{"compound": "clean (0001) surface of ruthenium", "system": "(tert-butylimido)tris(dimethylamido)tantalum adsorbed on a full inhibitor layer of aniline (bound by aniline → C6H6N* + ½ H2; 1.9 per nm²), less one molecule per cell,, 1.57 nm² supercell", "method": "r2SCAN+rVV10", "minimum Ta(molecule)–Ru(surface) distance [Å]": 2.70, "height of the precursor Ta atom above the topmost heavy atom of the undisturbed layer [Å]": 0.2, "Bader charge of the adsorbate [e]": -0.13}
{"compound": "[MoO2F3(H2O)]− in water", "system": "distorted octahedral singlet complex", "method": "ωB97M-V/SMD//B3LYP-D4 with no outer waters", "minimum molybdenum–fluorine Wiberg bond index": 0.44, "Mo–F Wiberg bond index (highest value)": 0.56, "Wiberg bond order, Mo–oxo (minimum)": 1.69, "largest Wiberg bond order between Mo and an oxo ligand": 1.75, "Wiberg bond order between Mo and coordinated water": 0.15}
{"compound": "the reactant complex of the gas-phase abstraction RuOF4 + SiCl3 → RuOF3 + SiCl3F", "system": "doublet", "method": "ωB97M-V//ωB97X-D3(BJ)", "remark": "not checked against measurements", "enthalpy at 298 K with respect to the infinitely separated reactants [kJ mol⁻¹]": -10.7}
{"compound": "interstitial Y in amorphous Si4O5N2", "system": "most stable site in each amorphous cell, cell-averaged", "method": "PBEsol on r2SCAN geometries", "remark": "not checked against measurements; a learned potential made the glass", "(+3/+1) level relative to the valence band maximum [eV]": 0.64}
{"compound": "ZnO in the P63mc structure containing 8.8×10²⁰ titanium impurities per cubic centimeter on 2.08% of the zinc lattice positions", "system": "periodic charge-neutral doping, pristine r2SCAN lattice constants, SOC not included", "method": "TASK on r2SCAN geometries", "remark": "not checked against measurements", "mean energy of the second-lowest minority-spin Ti d level in the conduction band (above the valence band edge) [eV]": 4.98, "bottom of the second-lowest minority-spin Ti d level in the conduction band (above the valence band edge) [eV]": 4.54, "top of the second-lowest minority-spin Ti d level in the conduction band (above the valence band edge) [eV]": 5.40, "filling of the second-lowest minority-spin Ti d level in the conduction band [%]": 0.0, "share on Ti of the second-lowest minority-spin Ti d level in the conduction band [%]": 61}
{"compound": "wurtzite ZnO", "space_group": "P63mc", "system": "Ge on Zn's site, charge +2, no free-carrier scattering, 1e20 defects/cm³", "method": "r2SCAN + T-matrix and Boltzmann transport", "remark": "this method missed its lab check on dopants that give free carriers; the defect's scattering is probably a little low; the longest shear waves are probably too slow", "mode-averaged phonon-defect scattering rate at 0.5 THz with only the interatomic force constants (IFCs) perturbed [ns⁻¹]": 0.016, "mode-averaged phonon-defect scattering rate at 1 THz with only the interatomic force constants (IFCs) perturbed [ns⁻¹]": 0.27}
{"compound": "amorphous In2O3", "system": "O atom (bonded to 4 In; 3.98 Å from the defect) at an O vacancy (charge +2; the missing O was bonded to 3 In; nearest metals In at 2.5 Å, In at 2.7 Å, In at 2.8 Å, In at 2.9 Å and In at 3.6 Å)", "method": "r²SCAN", "remark": "not checked against measurements; a learned potential made the glass; without the cell's charged background, about 0.2 eV higher per unit of positive charge; with the core hole its sign may differ", "initial-state O 1s core-level shift (CLS) from the mean O binding energy in the defect-free film [eV]": 0.45, "initial-state ΔBE(O 1s) vs. the same atom without the defect [eV]": 0.09}
{"compound": "titanium trialuminide", "space_group": "I4/mmm, no. 139", "system": "brittle cleavage parallel to the (001) crystallographic plane, D022 structure, cut between atomic planes 2.14 Å apart, with Al outermost on one side and Ti and Al on the other", "method": "r²SCAN", "remark": "r2SCAN probably overstates the clean faces' magnetism", "decohesion energy without relaxation at a separation of 1.05 Å beyond the equilibrium interplanar spacing [J m⁻²]": 2.013, "decohesion energy without relaxation at a separation of 1.4 Å beyond the equilibrium interplanar spacing [J m⁻²]": 2.677, "decohesion energy without relaxation at a separation of 1.9 Å beyond the equilibrium interplanar spacing [J m⁻²]": 3.315, "decohesion energy without relaxation at a separation of 2.6 Å beyond the equilibrium interplanar spacing [J m⁻²]": 3.706, "decohesion energy without relaxation at a separation of 3.6 Å beyond the equilibrium interplanar spacing [J m⁻²]": 3.866, "ideal work of separation (rigid, fully separated) [J m⁻²]": 3.913}
{"compound": "gaseous SiF2I", "system": "name: difluoroiodosilyl radical", "method": "binary-encounter-Bethe (BEB) theory on Hartree-Fock orbitals with an ωB97M-V threshold", "remark": "not checked against measurements", "10 eV total electron ionisation (EI) cross-section [Å²]": 0.0884, "12 eV total electron ionisation (EI) cross-section [Å²]": 0.601, "15 eV total electron ionisation (EI) cross-section [Å²]": 1.83, "20 eV total electron ionisation (EI) cross-section [Å²]": 3.64, "30 eV total electron ionisation (EI) cross-section [Å²]": 6.38, "50 eV total electron ionisation (EI) cross-section [Å²]": 8.51}
{"compound": "non-crystalline In–Ga–Zn oxide with [In]:[Ga]:[Zn] = 2:1:2", "system": "O atom (bonded to 2 Ga and 2 Zn; 2.53 Å from the defect) at interstitial H (charge -1; as a hydroxyl; nearest metals Zn at 2.4 Å, Ga at 2.5 Å, Ga at 2.6 Å, In at 2.8 Å and Ga at 2.8 Å)", "method": "r²SCAN", "remark": "not checked against measurements; a learned potential made the glass; the structure isn't a minimum in HSE06; it may ionize in a larger cell; metals trap two of the electrons, and in HSE06 such forms are almost never as stable as charge +1; includes a lasting rearrangement of the glass; without the cell's charged background, about 0.2 eV higher per unit of positive charge; with the core hole its sign may differ", "initial-state O 1s core-level shift (CLS) from the mean O binding energy in the defect-free film [eV]": 0.44, "initial-state ΔBE(O 1s) vs. the same atom without the defect [eV]": 0.04}
{"compound": "pristine (111) facet of Cu", "system": "ordered monolayer of the carboxylic acid C12H24O2 (R-COOH → RCOO* + ½ H2, R = undecyl), 4.55 × 10¹⁴ molecules/cm², 1 per cell", "method": "rev-vdW-DF2", "remark": "this kind of calculation missed its lab check", "SAM thickness (uncoated surface's top atom to molecules' top atom, H atoms excluded) [Å]": 14.2}
{"compound": "methyl-functionalized amorphous SiO2 representing SiOCH (Si-CH3 density 2.8 nm⁻², OH density 1.4 nm⁻²) after the surface reaction O-H* + MoOF4 → O-MoOF3* + HF", "system": "H2 adsorbed, 1.45 nm² supercell", "method": "r2SCAN+rVV10", "remark": "one patch of a glass that a learned potential made; the reference surface relaxed to a lower form; the slab may have a lower form", "change in the cell's dipole moment on adsorption (positive if its positive end points outward) [e Å]": -0.13, "zero-point vibrational energy correction to E_ads [eV]": 0.09, "molar entropy of adsorption (harmonic) at 250 °C and 1 bar [J/(mol K)]": -92}
{"compound": "gas-phase reaction InF3(OH2) → InF3 + H2O", "method": "PBE0-D3(BJ)", "initial-state In-O bond length for the ligand that is lost [Å]": 2.261, "total Wiberg-Mayer bond index to the leaving ligand": 0.29, "relaxed bond force constant k_relaxed for the bond that dissociates [N/m]": 86, "sum of Bader atomic charges over the leaving ligand in the reactant [e]": 0.09, "bond snapping energy (electronic, unrelaxed fragments) [kJ mol⁻¹]": 106}
{"compound": "gas-phase dissociative electron attachment e⁻ + MoCl2(PMe3)2 → MoCl(PMe3)2⁻ + Cl", "method": "PBE0-D3(BJ)//ωB97X-D3(BJ)", "remark": "not checked against measurements; a ground state's spin is unsure", "minimum energy thermochemically required for the reaction at 0 K [eV]": 4.17}
{"compound": "β-silicon nitride", "system": "P_Si center, in the q = +1 charge state", "method": "GGA-PBEsol", "smallest eigenvalue of the on-site force-constant matrix of P [eV/Å²]": 39.9, "P self-force constant in the principal direction of intermediate stiffness [eV/Å²]": 44.0, "largest eigenvalue of the on-site force-constant matrix of P [eV/Å²]": 45.4}
{"compound": "o-HfO2 (Pca2₁, polar)", "system": "(111) thin film, 0% epitaxial strain, lowest unconstrained path found for ferroelectric switching of 32 f.u.", "method": "r2SCAN+rVV10", "remark": "not checked against measurements", "energy barrier for polarization reversal [meV per formula unit]": 62.4}
{"compound": "amorphous In-Ga oxide (In:Ga = 3:1)", "system": "O atom (bonded to 3 In and 1 Ga; 3.06 Å from the defect) at an O vacancy holding two H (charge +2; as one H on metal and a hydroxyl; the missing O was bonded to 1 In and 2 Ga; nearest metals Ga at 1.7 Å, Ga at 2.2 Å, In at 2.4 Å, In at 3.2 Å and Ga at 3.4 Å)", "method": "HSE06 on r2SCAN geometries", "remark": "such values missed their lab check; a learned potential made the glass; includes a lasting rearrangement of the glass", "NQCC C_Q for ¹⁷O [MHz]": 1.26}
{"compound": "InGaZnO4 quenched into the amorphous state at 270 K ps⁻¹", "system": "O atom (bonded to 2 In and 1 Ga at 1.86 to 2.16 Å), pristine structure from quench run 3", "method": "HSE06 on r2SCAN geometries", "remark": "such values missed their lab check; a learned potential made the glass", "NQCC C_Q for ¹⁷O [MHz]": 5.77}
{"compound": "the reaction Al(C2H5)3* → Al(C2H5)2* + C2H5* on Al/Ni-terminated NiAl(110) precovered with 12.8 Al per nm²", "system": "0.94 nm² cell", "method": "optB88-vdW//rev-vdW-DF2", "remark": "the same calculation in rev-vdW-DF2 missed its lab check on clean surfaces' barriers; no saddle, as the path falls straight to the products; the top lies below the separated reactants or products", "E_max of the proposed path vs. gas-phase reactant [eV]": -1.42}
{"compound": "ScPd", "space_group": "Pm-3m", "method": "r²SCAN", "remark": "not checked against measurements", "area fraction of open FS sheets [%]": 82, "relative Fermi surface area of closed electron-like pockets [%]": 18}
{"compound": "a-Ga-Zn-O (cation ratio Ga:Zn = 5:1)", "system": "H atom (of a hydroxyl; nearest O at 0.974 and 2.06 Å; its O has Ga at 1.88 Å (which has 4 O), Ga at 1.99 Å (5 O)) at an O vacancy holding two H (charge +2; as one H on metal and a hydroxyl; the missing O was bonded to 3 Ga; nearest metals Ga at 1.8 Å, Ga at 1.9 Å, Ga at 2.2 Å, Ga at 3.4 Å and Ga at 3.7 Å)", "method": "LAK on r2SCAN geometries", "remark": "such values missed their lab check, which had only other elements; a learned potential made the glass", "²H NMR quadrupolar coupling parameter C_Q [MHz]": 0.267, "asymmetry parameter η of the electric field gradient tensor": 0.06}
{"compound": "N(CH3)2* on N/Ti-terminated TiN(100)", "method": "RPBE//rev-vdW-DF2", "remark": "the same calculation in rev-vdW-DF2 missed its lab check", "formation energy referenced to gas-phase CH4, NH3 and H2 [eV]": 2.24}
{"compound": "gaseous SbClBr2⁺", "system": "doublet, cation of: dibromochloroantimony", "method": "ωB97X-D3(BJ)", "r(Sb-Cl) [Å]": 2.261, "distance from central Sb to ligand Br [Å]": 2.543, "bond angle ∠(Br–Sb–Br) [deg]": 68, "Br–Sb–Cl angle [deg]": 98}
{"compound": "the gas-phase dissociative electron attachment e⁻ + Si(CF3)Cl2 → Si(CF3)Cl⁻ + Cl", "method": "r2SCAN-D4//ωB97X-D3(BJ)", "remark": "not checked against measurements", "minimum energy thermochemically required for the reaction at 0 K [eV]": 1.62}